Calculated properties

r²SCAN gives B at the Cu(111)/TaN(0001) coincidence interface with N-terminated WC-type TaN (one solute atom per 0.66 nm², matched at 4:3 surface cells, rotated by 30°, TaN strained by -0.6% and -0.6%) (remark: not checked against measurements; an idealized interface, with no sites tried inside the TaN; the fracture surfaces are metastable) an E_seg,FS (interstitial site in bulk Cu, solute on the TaN fracture surface, negative if favourable) of -2.97 eV.
r2SCAN+rVV10 gives C at the coincidence interface of Cu(111) with two sheets of 2H-MoS2 (one solute atom per 1.04 nm², matched at 19:12 surface cells, rotated by 6.6°, MoS2 strained by -0.2% and -0.2%) (remark: not checked against measurements; an idealized interface, with no sites tried inside the MoS2) a ΔEFS of an interstitial solute, bulk Cu site to Cu fracture surface (negative if bound) of -0.33 eV.